| compound | symmetry | system | method | result |
|---|---|---|---|---|
| zirconium iodide ZrI$_2$ | P6$_3$/mmc | temperature: 300 | Boltzmann equation in PET-MAD, on a structure that the potential relaxed and DFT didn't | relative coherence contribution to the lattice thermal conductivity at room temperature (BTE, machine-learned potential) 0.0 %; relative contribution of four-phonon processes to the scattering of heat-carrying modes at room temperature, from the Boltzmann transport equation with a machine-learned potential 6 %; phonon MFP at 50% of cumulative κ$_L$ at room temperature from the Boltzmann transport equation with an MLIP 97.7 nm |
| CsKPbSn | C2/c | temperature: 300 | Boltzmann equation in PET-MAD, on a structure that the potential relaxed and DFT didn't | relative coherence contribution to the lattice thermal conductivity at room temperature (BTE, machine-learned potential) 31 %; relative contribution of four-phonon processes to the scattering of heat-carrying modes at room temperature, from the Boltzmann transport equation with a machine-learned potential 17 %; phonon MFP at 50% of cumulative κ$_L$ at room temperature from the Boltzmann transport equation with an MLIP 6.5 nm |
| rubidium strontium arsenide RbSrAs | Pnma | temperature: 300 | Boltzmann equation in PET-MAD, on a structure that the potential relaxed and DFT didn't | relative coherence contribution to the lattice thermal conductivity at room temperature (BTE, machine-learned potential) 10 %; relative contribution of four-phonon processes to the scattering of heat-carrying modes at room temperature, from the Boltzmann transport equation with a machine-learned potential 11 %; phonon MFP at 50% of cumulative κ$_L$ at room temperature from the Boltzmann transport equation with an MLIP 13.1 nm |
| Mg$_2$GeO$_4$ | Pnma | temperature: 300 | Boltzmann equation in PET-MAD, on a structure that the potential relaxed and DFT didn't | relative coherence contribution to the lattice thermal conductivity at room temperature (BTE, machine-learned potential) 6 %; relative contribution of four-phonon processes to the scattering of heat-carrying modes at room temperature, from the Boltzmann transport equation with a machine-learned potential 3 %; phonon MFP at 50% of cumulative κ$_L$ at room temperature from the Boltzmann transport equation with an MLIP 34.6 nm |
| Na$_2$Nb$_2$TeS$_3$ | P3m1 | temperature: 300 | Boltzmann equation in PET-MAD, on a structure that the potential relaxed and DFT didn't | relative coherence contribution to the lattice thermal conductivity at room temperature (BTE, machine-learned potential) 2 %; relative contribution of four-phonon processes to the scattering of heat-carrying modes at room temperature, from the Boltzmann transport equation with a machine-learned potential 7 %; phonon MFP at 50% of cumulative κ$_L$ at room temperature from the Boltzmann transport equation with an MLIP 28.4 nm |
| AgIn$_2$Se$_3$I | R$\bar{3}$m | temperature: 300 | Boltzmann equation in PET-MAD, on a structure that the potential relaxed and DFT didn't | relative coherence contribution to the lattice thermal conductivity at room temperature (BTE, machine-learned potential) 20 %; relative contribution of four-phonon processes to the scattering of heat-carrying modes at room temperature, from the Boltzmann transport equation with a machine-learned potential 17 %; phonon MFP at 50% of cumulative κ$_L$ at room temperature from the Boltzmann transport equation with an MLIP 19.0 nm |
| lutetium vanadium oxide LuVO$_4$ | I4$_1$/a | temperature: 300 | Boltzmann equation in PET-MAD, on a structure that the potential relaxed and DFT didn't | relative coherence contribution to the lattice thermal conductivity at room temperature (BTE, machine-learned potential) 7 %; relative contribution of four-phonon processes to the scattering of heat-carrying modes at room temperature, from the Boltzmann transport equation with a machine-learned potential 4 %; phonon MFP at 50% of cumulative κ$_L$ at room temperature from the Boltzmann transport equation with an MLIP 25.8 nm |
| Li$_3$WO$_3$N | P6$_3$mc | temperature: 300 | Boltzmann equation in PET-MAD, on a structure that the potential relaxed and DFT didn't | relative coherence contribution to the lattice thermal conductivity at room temperature (BTE, machine-learned potential) 3 %; relative contribution of four-phonon processes to the scattering of heat-carrying modes at room temperature, from the Boltzmann transport equation with a machine-learned potential 6 %; phonon MFP at 50% of cumulative κ$_L$ at room temperature from the Boltzmann transport equation with an MLIP 56.9 nm; lattice thermal conductivity along the a axis at room temperature from the Boltzmann transport equation with a machine learning interatomic potential 10.52 W/m·K; BTE-calculated LTC along the b axis at room temperature using a machine-learning force field (MLFF) 10.52 W/m·K; κ$_L$ along c at room temperature (MLIP-BTE) 16.15 W/m·K |
| lanthanum molybdenum oxide La$_6$MoO$_{12}$ | R$\bar{3}$ | temperature: 300 | Boltzmann equation in PET-MAD, on a structure that the potential relaxed and DFT didn't | relative coherence contribution to the lattice thermal conductivity at room temperature (BTE, machine-learned potential) 22 %; relative contribution of four-phonon processes to the scattering of heat-carrying modes at room temperature, from the Boltzmann transport equation with a machine-learned potential 5 %; phonon MFP at 50% of cumulative κ$_L$ at room temperature from the Boltzmann transport equation with an MLIP 28.8 nm |
| potassium gold oxide KAuO$_2$ | Cmcm | temperature: 300 | Boltzmann equation in PET-MAD, on a structure that the potential relaxed and DFT didn't | relative coherence contribution to the lattice thermal conductivity at room temperature (BTE, machine-learned potential) 4 %; relative contribution of four-phonon processes to the scattering of heat-carrying modes at room temperature, from the Boltzmann transport equation with a machine-learned potential 14 %; phonon MFP at 50% of cumulative κ$_L$ at room temperature from the Boltzmann transport equation with an MLIP 10.5 nm |
| yttrium copper telluride YCuTe$_2$ | P3m1 | temperature: 300 | Boltzmann equation in PET-MAD, on a structure that the potential relaxed and DFT didn't | relative coherence contribution to the lattice thermal conductivity at room temperature (BTE, machine-learned potential) 2 %; relative contribution of four-phonon processes to the scattering of heat-carrying modes at room temperature, from the Boltzmann transport equation with a machine-learned potential 11 %; phonon MFP at 50% of cumulative κ$_L$ at room temperature from the Boltzmann transport equation with an MLIP 48.4 nm |
| potassium platinum arsenide K$_2$PtAs$_2$ | Cmcm | temperature: 300 | Boltzmann equation in PET-OMAD, on a structure that the potential relaxed and DFT didn't | relative coherence contribution to the lattice thermal conductivity at room temperature (BTE, machine-learned potential) 15 %; relative contribution of four-phonon processes to the scattering of heat-carrying modes at room temperature, from the Boltzmann transport equation with a machine-learned potential 11 %; phonon MFP at 50% of cumulative κ$_L$ at room temperature from the Boltzmann transport equation with an MLIP 9.3 nm |
| rubidium sodium phosphide RbNaP$_2$ | P2$_1$/c | temperature: 300 | Boltzmann equation in PET-MAD, on a structure that the potential relaxed and DFT didn't | relative coherence contribution to the lattice thermal conductivity at room temperature (BTE, machine-learned potential) 13 %; relative contribution of four-phonon processes to the scattering of heat-carrying modes at room temperature, from the Boltzmann transport equation with a machine-learned potential 9 %; phonon MFP at 50% of cumulative κ$_L$ at room temperature from the Boltzmann transport equation with an MLIP 13.8 nm |
| lithium chromium oxide Li$_2$CrO$_4$ | R$\bar{3}$ | temperature: 300 | Boltzmann equation in PET-MAD, on a structure that the potential relaxed and DFT didn't | relative coherence contribution to the lattice thermal conductivity at room temperature (BTE, machine-learned potential) 17 %; relative contribution of four-phonon processes to the scattering of heat-carrying modes at room temperature, from the Boltzmann transport equation with a machine-learned potential 16 %; phonon MFP at 50% of cumulative κ$_L$ at room temperature from the Boltzmann transport equation with an MLIP 32.5 nm |
| NaAlGeO$_4$ | Pnma | temperature: 300 | Boltzmann equation in PET-MAD, on a structure that the potential relaxed and DFT didn't | relative coherence contribution to the lattice thermal conductivity at room temperature (BTE, machine-learned potential) 9 %; relative contribution of four-phonon processes to the scattering of heat-carrying modes at room temperature, from the Boltzmann transport equation with a machine-learned potential 4 %; phonon MFP at 50% of cumulative κ$_L$ at room temperature from the Boltzmann transport equation with an MLIP 16.6 nm |
| thallium uranium oxide Tl$_6$UO$_{12}$ | R$\bar{3}$ | temperature: 300 | Boltzmann equation in PET-OMat, on a structure that the potential relaxed and DFT didn't | relative coherence contribution to the lattice thermal conductivity at room temperature (BTE, machine-learned potential) 37 %; relative contribution of four-phonon processes to the scattering of heat-carrying modes at room temperature, from the Boltzmann transport equation with a machine-learned potential 9 %; phonon MFP at 50% of cumulative κ$_L$ at room temperature from the Boltzmann transport equation with an MLIP 8.4 nm |
| Cs-Au-Pb compound Cs$_3$AuPb$_4$ | Pmmn | temperature: 300 | Boltzmann equation in PET-MAD, on a structure that the potential relaxed and DFT didn't | relative coherence contribution to the lattice thermal conductivity at room temperature (BTE, machine-learned potential) 12 %; relative contribution of four-phonon processes to the scattering of heat-carrying modes at room temperature, from the Boltzmann transport equation with a machine-learned potential 14 %; phonon MFP at 50% of cumulative κ$_L$ at room temperature from the Boltzmann transport equation with an MLIP 19.0 nm |
| Li$_3$AsSe$_4$ | Pmn2$_1$ | temperature: 300 | Boltzmann equation in PET-MAD, on a structure that the potential relaxed and DFT didn't | relative coherence contribution to the lattice thermal conductivity at room temperature (BTE, machine-learned potential) 8 %; relative contribution of four-phonon processes to the scattering of heat-carrying modes at room temperature, from the Boltzmann transport equation with a machine-learned potential 13 %; phonon MFP at 50% of cumulative κ$_L$ at room temperature from the Boltzmann transport equation with an MLIP 26.2 nm |
| zirconium sulfide ZrS$_3$ | P2$_1$/m | temperature: 300 | Boltzmann equation in PET-MAD, on a structure that the potential relaxed and DFT didn't | relative coherence contribution to the lattice thermal conductivity at room temperature (BTE, machine-learned potential) 1 %; relative contribution of four-phonon processes to the scattering of heat-carrying modes at room temperature, from the Boltzmann transport equation with a machine-learned potential 8 %; phonon MFP at 50% of cumulative κ$_L$ at room temperature from the Boltzmann transport equation with an MLIP 65.5 nm |
| cesium scandium telluride CsScTe$_3$ | P2$_1$/c | temperature: 300 | Boltzmann equation in PET-MAD, on a structure that the potential relaxed and DFT didn't | relative coherence contribution to the lattice thermal conductivity at room temperature (BTE, machine-learned potential) 16 %; relative contribution of four-phonon processes to the scattering of heat-carrying modes at room temperature, from the Boltzmann transport equation with a machine-learned potential 12 %; phonon MFP at 50% of cumulative κ$_L$ at room temperature from the Boltzmann transport equation with an MLIP 9.5 nm |
| lanthanum cobalt oxide LaCo$_3$O$_6$ | Cmcm | temperature: 300 | Boltzmann equation in PET-MAD, on a structure that the potential relaxed and DFT didn't | relative coherence contribution to the lattice thermal conductivity at room temperature (BTE, machine-learned potential) 1 %; relative contribution of four-phonon processes to the scattering of heat-carrying modes at room temperature, from the Boltzmann transport equation with a machine-learned potential 3 %; phonon MFP at 50% of cumulative κ$_L$ at room temperature from the Boltzmann transport equation with an MLIP 32.0 nm |
| lanthanum indium sulfide LaInS$_3$ | Pnma | temperature: 300 | Boltzmann equation in PET-MAD, on a structure that the potential relaxed and DFT didn't | relative coherence contribution to the lattice thermal conductivity at room temperature (BTE, machine-learned potential) 16 %; relative contribution of four-phonon processes to the scattering of heat-carrying modes at room temperature, from the Boltzmann transport equation with a machine-learned potential 5 %; phonon MFP at 50% of cumulative κ$_L$ at room temperature from the Boltzmann transport equation with an MLIP 13.5 nm |
| rubidium lanthanum protactinium oxide RbLa$_2$PaO$_6$ | P$\bar{3}$m1 | temperature: 300 | Boltzmann equation in PET-MAD, on a structure that the potential relaxed and DFT didn't | relative coherence contribution to the lattice thermal conductivity at room temperature (BTE, machine-learned potential) 12 %; relative contribution of four-phonon processes to the scattering of heat-carrying modes at room temperature, from the Boltzmann transport equation with a machine-learned potential 13 %; phonon MFP at 50% of cumulative κ$_L$ at room temperature from the Boltzmann transport equation with an MLIP 9.9 nm |
| magnesium titanium tin oxide Mg$_2$TiSnO$_6$ | R3 | temperature: 300 | Boltzmann equation in PET-MAD, on a structure that the potential relaxed and DFT didn't | relative coherence contribution to the lattice thermal conductivity at room temperature (BTE, machine-learned potential) 4 %; relative contribution of four-phonon processes to the scattering of heat-carrying modes at room temperature, from the Boltzmann transport equation with a machine-learned potential 3 %; phonon MFP at 50% of cumulative κ$_L$ at room temperature from the Boltzmann transport equation with an MLIP 54.6 nm |
| Li$_2$BePCl | P4/nmm | temperature: 300 | Boltzmann equation in PET-MAD, on a structure that the potential relaxed and DFT didn't | relative coherence contribution to the lattice thermal conductivity at room temperature (BTE, machine-learned potential) 15 %; relative contribution of four-phonon processes to the scattering of heat-carrying modes at room temperature, from the Boltzmann transport equation with a machine-learned potential 19 %; phonon MFP at 50% of cumulative κ$_L$ at room temperature from the Boltzmann transport equation with an MLIP 6.3 nm |
| calcium beryllium arsenide CaBe$_2$As$_2$ | P$\bar{3}$m1 | temperature: 300 | Boltzmann equation in PET-MAD, on a structure that the potential relaxed and DFT didn't | relative coherence contribution to the lattice thermal conductivity at room temperature (BTE, machine-learned potential) 0.0 %; relative contribution of four-phonon processes to the scattering of heat-carrying modes at room temperature, from the Boltzmann transport equation with a machine-learned potential 14 %; phonon MFP at 50% of cumulative κ$_L$ at room temperature from the Boltzmann transport equation with an MLIP 47.3 nm |
| K-In-Bi compound K$_2$InBi$_2$ | Pnma | temperature: 300 | Boltzmann equation in PET-MAD, on a structure that the potential relaxed and DFT didn't | relative coherence contribution to the lattice thermal conductivity at room temperature (BTE, machine-learned potential) 25 %; relative contribution of four-phonon processes to the scattering of heat-carrying modes at room temperature, from the Boltzmann transport equation with a machine-learned potential 9 %; phonon MFP at 50% of cumulative κ$_L$ at room temperature from the Boltzmann transport equation with an MLIP 14.7 nm; lattice thermal conductivity along the a axis at room temperature from the Boltzmann transport equation with a machine learning interatomic potential 0.26 W/m·K; BTE-calculated LTC along the b axis at room temperature using a machine-learning force field (MLFF) 0.29 W/m·K; κ$_L$ along c at room temperature (MLIP-BTE) 0.22 W/m·K |
| CuTh$_2$PN$_2$ | P6$_3$/mmc | temperature: 300 | Boltzmann equation in PET-MAD, on a structure that the potential relaxed and DFT didn't | relative coherence contribution to the lattice thermal conductivity at room temperature (BTE, machine-learned potential) 2 %; relative contribution of four-phonon processes to the scattering of heat-carrying modes at room temperature, from the Boltzmann transport equation with a machine-learned potential 5 %; phonon MFP at 50% of cumulative κ$_L$ at room temperature from the Boltzmann transport equation with an MLIP 26.8 nm |
| calcium zinc bromide Ca$_2$ZnBr$_6$ | Cm | temperature: 300 | Boltzmann equation in PET-MAD, on a structure that the potential relaxed and DFT didn't | relative coherence contribution to the lattice thermal conductivity at room temperature (BTE, machine-learned potential) 16 %; relative contribution of four-phonon processes to the scattering of heat-carrying modes at room temperature, from the Boltzmann transport equation with a machine-learned potential 15 %; phonon MFP at 50% of cumulative κ$_L$ at room temperature from the Boltzmann transport equation with an MLIP 13.9 nm |
| Rb$_2$NaSbO$_3$ | P2$_1$3 | temperature: 300 | Boltzmann equation in PET-MAD, on a structure that the potential relaxed and DFT didn't | relative coherence contribution to the lattice thermal conductivity at room temperature (BTE, machine-learned potential) 44 %; relative contribution of four-phonon processes to the scattering of heat-carrying modes at room temperature, from the Boltzmann transport equation with a machine-learned potential 16 %; phonon MFP at 50% of cumulative κ$_L$ at room temperature from the Boltzmann transport equation with an MLIP 6.1 nm |
| BaPdPtO4 | Pnma | temperature: 300 | Boltzmann equation in PET-MAD, on a structure that the potential relaxed and DFT didn't | relative coherence contribution to the lattice thermal conductivity at room temperature (BTE, machine-learned potential) 3 %; relative contribution of four-phonon processes to the scattering of heat-carrying modes at room temperature, from the Boltzmann transport equation with a machine-learned potential 4 %; phonon MFP at 50% of cumulative κ$_L$ at room temperature from the Boltzmann transport equation with an MLIP 23.5 nm |
| lanthanum gold oxide LaAuO$_3$ | Pnma | temperature: 300 | Boltzmann equation in PET-MAD, on a structure that the potential relaxed and DFT didn't | relative coherence contribution to the lattice thermal conductivity at room temperature (BTE, machine-learned potential) 4 %; relative contribution of four-phonon processes to the scattering of heat-carrying modes at room temperature, from the Boltzmann transport equation with a machine-learned potential 4 %; phonon MFP at 50% of cumulative κ$_L$ at room temperature from the Boltzmann transport equation with an MLIP 20.3 nm |